Calculated properties

compound, symmetry, functional, result
Sc3NiPd2, P-3m1, r2SCAN, absorption cross section per unit volume of a small sphere in water from 400 to 700 nm 27 μm²/μm³; absorption cross section per unit volume of a small sphere in water from 700 to 1350 nm 8.0 μm²/μm³
trigonal V4Pt2CN, "P-3m1, no. 164", r2SCAN, "CIE 1976 lightness 85; CIELAB red-green coordinate a* 0.00; CIELAB b* (+ yellow, − blue) 6; CIELAB chroma 6"
Mg2Rh2PdZn5, P4/mbm, r2SCAN, first-neighbor distance r(Rh–Zn) 2.50 Å; first-neighbor distance r(Mg–Rh) 2.57 Å; first-neighbor distance r(Pd–Zn) 2.70 Å
SrAg2SnSe4, I222, r2SCAN+rVV10, bulk modulus B 40 GPa
trigonal Ca2TeBr2, "P-3m1, no. 164", r2SCAN+SOC, valence-band spin splitting 0.00 meV; valence-band spin-splitting coefficient α 0.00 eV Å; conduction band spin-splitting energy 0.00 meV; SOC-induced spin-splitting parameter α (conduction band) 0.00 eV Å
rhombohedral K4PbF6, "R-3c, no. 167", r2SCAN, "F 2p electron count per atom (filled states) 5.8; fluorine 2p band centre (filled states only, valence band top at zero) -2.51 eV"
hexagonal Rb3TeSe2, "P-62m, no. 189", r2SCAN+rVV10, smallest selenium–selenium separation d_min 2.43 Å; smallest tellurium–tellurium separation d_min 2.78 Å; first-neighbor distance r(Rb–Se) 3.40 Å
triclinic C16H16BeN2O3, "P-1, no. 2", r2SCAN+rVV10, average volume per atom 9.2 Å³/atom
orthorhombic SrLaRu2O6, "Pmn21, no. 31", r2SCAN, density ρ 7.08 g cm⁻³
orthorhombic TiW, "Pmmn, no. 59", r2SCAN, hyperbolic bandwidth 0.00 eV; average interband contribution to Im(ε) in the 800–2500 nm range 50
tetragonal VPdPt2, "P4/mmm, no. 123", r2SCAN, V 3d PDOS at EF (states/eV/V atom) 1.78; Pd 4d PDOS at EF (states/eV/Pd atom) 0.64; Pt 5d PDOS at EF (states/eV/Pt atom) 0.66
rhombohedral Sr2Au17, "R-3m, no. 166", r2SCAN, ρλ figure of merit along the worst transport axis 30.2 ×10⁻¹⁶ Ω m²